A copper-for-lanthanum substitution in A-type lanthanum(III) oxide (charge -1, spin 1/2, about Cs symmetry, nucleus: La with 7 O at 2.36 to 2.82 Å, 4.03 Å from the atom with the most spin, mean of 2 alike) was studied in r2SCAN on HSE06 geometries, where its net spin on the atom (in its Voronoi cell) equals 0.004 electrons. A Zn atom (bonded to 4 O; 3.62 Å from the defect) at an O vacancy holding one H (charge -1; as H on metal; the missing O was bonded to 1 In, 1 Ga and 1 Zn; nearest metals Ga at 1.8 Å, Zn at 1.9 Å, Zn at 2.5 Å, In at 2.7 Å and Ga at 3.6 Å) in amorphous indium gallium zinc oxide with an atomic ratio of In:Ga:Zn = 2:1:2 was studied in HSE06 on r2SCAN geometries (remark: such values missed their lab check; a learned potential made the glass; it may ionize in a larger cell; metals trap two of the electrons, and in HSE06 such forms are almost never as stable as charge +1), where its quadrupole coupling C_Q of ⁶⁷Zn equals 20.3 MHz.